Calculated properties

DFT-r2SCAN gives lanthanum-doped ZrO2 in the polar Pca2_1 phase, La on 6.25% of cation sites with compensating V_O on 1.56% of O sites ((001) film at -3% biaxial strain, one quasi-random Zr30La2O63 cell, uniform polarization reversal with the polar and spacer layers swapping roles) (remark: the same calculation in r2SCAN+rVV10 missed its lab check; real films switch at far lower fields) an E_c (intrinsic, max. path slope, forward) of 9.8 MV/cm and an E_c (intrinsic, max. path slope, backward) of 3.5 MV/cm.
r²SCAN+rVV10 gives wurtzite AlN co-doped with Ga (4.17% of cation sites) and Lu (4.17% of cation sites) (stress-free, one quasi-random Al44Ga2Lu2N48 cell, uniform polarization reversal through the layered hexagonal structure) (remark: this method missed its lab check; real films switch at far lower fields) an E_c (intrinsic, max. path slope, forward) of 31.0 MV/cm and an E_c (intrinsic, max. path slope, backward) of 30.9 MV/cm.
DFT (LDA) predicts that wurtzite GaN co-doped with Li (8.33% of cation sites) and P (8.33% of cation sites) (stress-free, one quasi-random Ga40Li4P4N48 cell, uniform polarization reversal through the layered hexagonal structure) (remark: the same calculation in r2SCAN+rVV10 missed its lab check; real films switch at far lower fields) has an E_c (intrinsic, max. path slope, forward) of 34.7 MV/cm and an E_c (intrinsic, max. path slope, backward) of 35.6 MV/cm.
DFT-PBEsol predicts that scandium-doped HfO2 in the polar Pca2_1 phase, Sc on 12.5% of cation sites with compensating V_O on 3.12% of O sites ((001) film at -2% biaxial strain, one quasi-random Hf28Sc4O62 cell, uniform polarization reversal with oxygen crossing the cation planes, through Pbcm) (remark: the same calculation in r2SCAN+rVV10 missed its lab check; includes an atom's hop to another site; real films switch at far lower fields) has an E_c (intrinsic, max. path slope, forward) of 17.1 MV/cm and an E_c (intrinsic, max. path slope, backward) of 17.3 MV/cm.
DFT-PBEsol predicts that Pca2₁ HfO2 with Ba on 6.25% and Nb on 12.5% of the cation sites (stress-free, one quasi-random Hf26Nb4Ba2O64 cell, uniform polarization reversal with the polar and spacer layers swapping roles) (remark: the same calculation in r2SCAN+rVV10 missed its lab check; real films switch at far lower fields) has an E_c (intrinsic, max. path slope, forward) of 10.9 MV/cm and an E_c (intrinsic, max. path slope, backward) of 8.9 MV/cm.
DFT-r2SCAN predicts that o-HfO2 (Pca2_1) anion-codoped with N (1.56% of the anion sites) and H (1.56% of the anion sites) (stress-free, Hf32O62NH cell, uniform polarization reversal with oxygen crossing the cation planes, through Pbcm) (remark: the same calculation in r2SCAN+rVV10 missed its lab check; real films switch at far lower fields) has an E_c (intrinsic, max. path slope, forward) of 19.9 MV/cm and an E_c (intrinsic, max. path slope, backward) of 19.9 MV/cm.
DFT-r2SCAN predicts that gallium-doped ZrO2 in the polar Pca2_1 phase, Ga on 6.25% of cation sites with compensating V_O on 1.56% of O sites ((001) film at +2% biaxial strain, one quasi-random Zr30Ga2O63 cell, uniform polarization reversal with oxygen crossing the cation planes, through Pbcm) (remark: the same calculation in r2SCAN+rVV10 missed its lab check; real films switch at far lower fields) has an E_c (intrinsic, max. path slope, forward) of 17.1 MV/cm and an E_c (intrinsic, max. path slope, backward) of 15.0 MV/cm.
DFT-PBEsol gives Pca2₁ HfO2 with Y on 6.25% and V on 6.25% of the cation sites (stress-free, one quasi-random Hf28Y2V2O64 cell, uniform polarization reversal with the polar and spacer layers swapping roles) (remark: the same calculation in r2SCAN+rVV10 missed its lab check; another path to the same state is lower; real films switch at far lower fields) an E_c (intrinsic, max. path slope, forward) of 11.0 MV/cm and an E_c (intrinsic, max. path slope, backward) of 10.8 MV/cm.
DFT-r2SCAN gives orthorhombic Pca2₁ Hf0.5Zr0.5O2 ((011) film at +1% biaxial strain, one quasi-random Hf16Zr16O64 cell, uniform polarization reversal with the polar and spacer layers swapping roles) (remark: the same calculation in r2SCAN+rVV10 missed its lab check; real films switch at far lower fields) an E_c (intrinsic, max. path slope, forward) of 13.3 MV/cm and an E_c (intrinsic, max. path slope, backward) of 12.8 MV/cm.
DFT (LDA) predicts that wurtzite ZnO co-doped with Na (4.17% of cation sites) and Y (4.17% of cation sites) (stress-free, one quasi-random Zn44Na2Y2O48 cell, uniform polarization reversal through the layered hexagonal structure) (remark: the same calculation in r2SCAN+rVV10 missed its lab check; real films switch at far lower fields) has an E_c (intrinsic, max. path slope, forward) of 16.2 MV/cm and an E_c (intrinsic, max. path slope, backward) of 15.8 MV/cm.
DFT-r2SCAN gives wurtzite Al0.75Sc0.25N with Mg on 8.33% of the cation sites and Hf on 8.33% of the cation sites (stress-free, one quasi-random Al28Sc12Hf4Mg4N48 cell, uniform polarization reversal through the layered hexagonal structure) (remark: the same calculation in r2SCAN+rVV10 missed its lab check; real films switch at far lower fields) an E_c (intrinsic, max. path slope, forward) of 10.1 MV/cm and an E_c (intrinsic, max. path slope, backward) of 9.0 MV/cm.
DFT (LDA) predicts that Pca2₁ ZrO2 with Mg on 3.12% and W on 3.12% of the cation sites (stress-free, one quasi-random Zr30MgWO64 cell, uniform polarization reversal through the tetragonal structure) (remark: the same calculation in r2SCAN+rVV10 missed its lab check; real films switch at far lower fields) has an E_c (intrinsic, max. path slope, forward) of 9.6 MV/cm and an E_c (intrinsic, max. path slope, backward) of 9.7 MV/cm.
DFT-r2SCAN predicts that polar orthorhombic HfO2 with Ce substituting for 12.5% of the cations ((111) film at +2% biaxial strain, one quasi-random Hf28Ce4O64 cell, uniform polarization reversal with oxygen crossing the cation planes, through Pbcm) (remark: the same calculation in r2SCAN+rVV10 missed its lab check; real films switch at far lower fields) has an E_c (intrinsic, max. path slope, forward) of 17.2 MV/cm and an E_c (intrinsic, max. path slope, backward) of 17.2 MV/cm.
DFT-PBEsol predicts that B4 Al0.75Sc0.25N with 2.08% As occupancy of the anion site (stress-free, one quasi-random Al36Sc12N47As cell, uniform polarization reversal through the layered hexagonal structure) (remark: the same calculation in r2SCAN+rVV10 missed its lab check; real films switch at far lower fields) has an E_c (intrinsic, max. path slope, forward) of 15.8 MV/cm and an E_c (intrinsic, max. path slope, backward) of 15.2 MV/cm.
r²SCAN+rVV10 predicts that polar orthorhombic (Pca21) HfO2 with Y on 6.25% of the cation sites and Nb on 6.25% of the cation sites ((001) film at 0% biaxial strain, one quasi-random Hf28Y2Nb2O64 cell, uniform polarization reversal through the tetragonal structure) (remark: this method missed its lab check; real films switch at far lower fields) has an E_c (intrinsic, max. path slope, forward) of 14.9 MV/cm and an E_c (intrinsic, max. path slope, backward) of 16.0 MV/cm.
r²SCAN+rVV10 gives wurtzite GaN co-doped with Be (8.33% of cation sites) and Ti (8.33% of cation sites) (stress-free, one quasi-random Ga40Be4Ti4N48 cell, uniform polarization reversal through the layered hexagonal structure) (remark: this method missed its lab check; real films switch at far lower fields) an E_c (intrinsic, max. path slope, forward) of 31.0 MV/cm and an E_c (intrinsic, max. path slope, backward) of 29.9 MV/cm.
DFT-PBEsol predicts that wurtzite Al0.67Sc0.33N co-doped with Mg (8.33% of cation sites) and Si (8.33% of cation sites) (stress-free, one quasi-random Al24Sc16Si4Mg4N48 cell, uniform polarization reversal through the layered hexagonal structure) (remark: the same calculation in r2SCAN+rVV10 missed its lab check; real films switch at far lower fields) has an E_c (intrinsic, max. path slope, forward) of 8.3 MV/cm and an E_c (intrinsic, max. path slope, backward) of 9.1 MV/cm.
r²SCAN+rVV10 gives polar orthorhombic (Pca21) HfO2 with Er on 6.25% of the cation sites and compensating vacancies on 1.56% of the O sites ((111) film at 0% biaxial strain, one quasi-random Hf30Er2O63 cell, uniform polarization reversal with the polar and spacer layers swapping roles) (remark: this method missed its lab check; real films switch at far lower fields) an E_c (intrinsic, max. path slope, forward) of 14.8 MV/cm and an E_c (intrinsic, max. path slope, backward) of 12.3 MV/cm.